Calculated properties

1. OsO4-adsorbed hydroxylated α-Al2O3 (0001) surface, 15.3 bridging OH groups/nm², molecular adsorption, coverage 0.73 nm⁻²: ωB97M-V//r2SCAN+rVV10 (remark: not checked against measurements) adsorption energy (negative if bound) -0.63 eV
2. SbH3 on α-cristobalite SiO2(101) with 4.9 single silanols per nm², molecular adsorption, coverage 0.61 nm⁻²: HSE06-D3//r2SCAN+rVV10 (remark: the same calculation in r2SCAN+rVV10 missed its lab check) adsorption energy (negative if bound) -0.36 eV
3. ZrCl4 adsorbed at the bare (-111) face of monoclinic HfO2, molecular adsorption, coverage 0.76 nm⁻²: RPA@PBEsol//r2SCAN+rVV10 (remark: not checked against measurements; partly dissociated, with a bond stretched by over 18%) adsorption energy (negative if bound) -3.28 eV
4. RuO4 on the fully Si–H terminated Si(111) surface, molecular adsorption, coverage 0.87 nm⁻²: HSE06-D3//r2SCAN+rVV10 (remark: not checked against measurements; at best metastable, as a reacted form is lower in r2SCAN+rVV10; a bond of the surface opens) adsorption energy (negative if bound) -3.33 eV
5. adsorbed CH4 on Ru(0001) with preadsorbed CH3 at 6.9 per nm², simulation cell of 1.02 nm² in the surface plane: rev-vdW-DF2 (remark: this method missed its lab check on clean surfaces) adsorption energy (negative if bound) -0.16 eV, change in adsorption energy from the clean surface (positive if weaker) -0.03 eV